Within r²SCAN ΔSCF on r²SCAN+rVV10 geometries, a Ti atom (in Cl3Ti; bonded to 3 Cl, and to O of the surface) of the adsorbed product of the step O-H* + TiCl4 → O-TiCl3* + HCl on Ge(100)-(2×1), with one OH and one H on each dimer, and every OH on the same side of the row (coverage 0.78 per nm²) (remark: not checked against measurements; the product may have lower forms; less sure for a transition metal in a compound) is found to have an initial-state part of the Ti 2p3/2 shift (relative to Ti bonded to 4 Cl in gaseous TiCl4) of -0.98 eV.

An In atom (neighbours O at 2.18, 2.19, 2.19, 2.22, 2.23 and 2.23 Å; nearest metal Ga at 3.12 Å; 3.92 Å from the defect) at an O vacancy with one H 3.8 Å away (charge 0; as H on metal; the missing O was bonded to 1 In and 2 Ga; the metals nearest to the vacant site are In at 1.5 Å, Ga at 1.8 Å, Zn at 2.3 Å, Ga at 2.8 Å and Zn at 3.7 Å) in amorphous In-Ga-Zn oxide (In:Ga:Zn = 1:2:1) was studied in LAK on r²SCAN geometries (remark: not checked against measurements; a learned potential made the glass; the isotropic part lacks core polarization; this form is never the stable one in HSE06), where its isotropic ¹¹⁵In hyperfine coupling equals -30.1 MHz, its principal ¹¹⁵In hyperfine value (smallest in size) equals -29.6 MHz, its principal ¹¹⁵In hyperfine value (middle in size) equals -29.9 MHz and its principal ¹¹⁵In hyperfine value (largest in size) equals -30.6 MHz.

A Zn atom (neighbours O at 1.91, 1.95 and 2.09 Å; H at 1.68 Å; nearest metal In at 3.03 Å; 1.68 Å from the defect) at an O vacancy holding one H (charge 0; as H on metal; the missing O was bonded to 1 In, 1 Ga and 2 Zn; nearest metals Zn at 1.8 Å, Ga at 1.9 Å, Zn at 2.1 Å, In at 2.6 Å and Zn at 3.3 Å) in amorphous multicomponent oxide with In, Ga and Zn cations in a mole ratio of 4:2:3 was studied in r2SCAN (remark: not checked against measurements; a learned potential made the glass; it may ionize in a larger cell; the isotropic part lacks core polarization; this form is never the stable one in HSE06), where its isotropic ⁶⁷Zn hyperfine coupling equals 5.5 MHz, its principal ⁶⁷Zn hyperfine value (smallest in size) equals 3.3 MHz, its principal ⁶⁷Zn hyperfine value (middle in size) equals 4.3 MHz and its principal ⁶⁷Zn hyperfine value (largest in size) equals 8.9 MHz.

Within HSE06 ΔSCF, an O atom (bonded to 1 H at 0.97 Å and 2 In at 2.10 to 2.22 Å; bonded to the added H; 3.0 Å into the amorphous In2O3 from the interface) at Al on In's site with added H (charge +1; 3.5 Å into the amorphous In2O3 from the interface) in a stack of amorphous HfO2 film on amorphous In2O3 (remark: atoms' shifts narrowly missed their lab check; one small model of the interface; includes a wider rearrangement of the stack) is found to have a core-level O 1s binding-energy shift (relative to the mean line inside the amorphous In2O3 without the defect) of 1.35 eV.

Within DD-r²SCAN, Pt on Ti's site in rutile TiO2 (space group P42/mnm) (net spin 2 μB at charge +2 and 1 μB at charge +1) (remark: the spin is unsure; depends on the cell's size; such values missed their lab check) is found to have an emission width at 0 K (electron capture at charge +2) of 0.50 eV.

a ferroelectric o-phase (Pca21) Hf0.5Zr0.5O2 (001) layer between two grounded O-terminated IrO2 (100) contacts (8 cation planes thick, ordered alloy, rutile IrO2 strained to fit the film, abrupt single-domain model, polarization counted from cubic fluorite, with 1/2 O added and 1/2 H added for each outermost cation at its top interface, polarized toward the top interface) was studied in PBEsol on r²SCAN+rVV10 geometries (remark: not checked against measurements; sensitive to spin; the reference film became distorted at an interface), where its shift of the top interface's electron barrier from the stoichiometric interface's equals 1.81 eV.

Interstitial Cr diffusion in alpha-BeO (path: the lowest for long-range travel, charge 0) was studied in PBEsol (remark: not checked against measurements), where its migration barrier equals 1.44 eV and its migration volume (positive if pressure raises the barrier) equals 2.1 Å³.

The Cr_Zr defect in baddeleyite (O2Zr) (charge -1, spin 3/2, about C1 symmetry, nucleus: Zr with 7 O at 2.05 to 2.31 Å, 3.3 Å from the atom with the most spin) was studied in DD-PBE0 on HSE06 geometries (remark: hardly checked against measurements for such a metal; the isotropic part is numerically unsure by about 3 MHz; the isotropic part lacks core polarization), where its isotropic ⁹¹Zr hyperfine coupling a equals -2.65 MHz.

Within one-shot HSE06 on r²SCAN+rVV10 orbitals and geometries, a freestanding (010)-oriented antipolar Pbca HfO2 thin film with a thickness of 6 cation layers (indexing cell: 10.0 × 5.2 × 5.0 Å, adsorbates: none) (remark: not checked against measurements; it may have no barrier to the lower form; only metastable) is found to have a surface energy (mean of both faces) of 1.76 J/m2 and an energy relative to the bulk monoclinic (P21/c) phase of 517.4 meV per cation.

Within r²SCAN+rVV10 + transition-state theory with a kT/h prefactor, an O₂Si≡Si• centre near the SiO2/Si(111) interface (1.4 Å into the amorphous SiO2 from interface 1, total charge 0, reaction: Si-H + HF → Si-F + H2) (remark: one path at one site in one model; the products have a lower arrangement; not checked against measurements) is found to have a log10 of the zero-point-corrected reverse rate per second (at 125 °C) of -11.9 and a log10 of the zero-point-corrected reverse rate per second (at 400 °C) of -1.5.

Within RPBE//rev-vdW-DF2, the step SiF3CH3* → CH3* + SiF3* on the tetragonal polymorph of MoSi2, (110) facet, Mo/Si-terminated (remark: DFT didn't follow the whole path; the reactant is unbound in this method, so this means little) is found to have an activation barrier from the adsorbed reactant of 1.27 eV.

Within r2SCAN, the N_i defect in Ag (space group Fm-3m) (lowest-energy site, N coordinated by 6 Ag, N from NH3 with H2 released) (remark: this method missed its lab check on heats of solution) is found to have a solution energy (without zero-point energy) of 4.18 eV and a solution energy (with zero-point energy) of 3.73 eV.